DFT results

Compound; Symmetry; Functional; Remark; Relative total energy (P212121 phase taken as zero) [meV/atom]
monogermane (GeH4); Cmcm, orthorhombic; DFT-r2SCAN; doubtful: it includes the strain energy of another functional's geometry; 244.3
tellurium disulfide (TeS2); P-3m1, trigonal; r2SCAN-L; doubtful: it includes the strain energy of another functional's geometry; -36.95